First-principles data

When ordered LiCl₀.₅Br₀.₅ (space group P-4m2) (0.5 GPa) is calculated with r2SCAN+D3(BJ), the calculated lowest direct band-gap energy E_dir is 5.990 eV.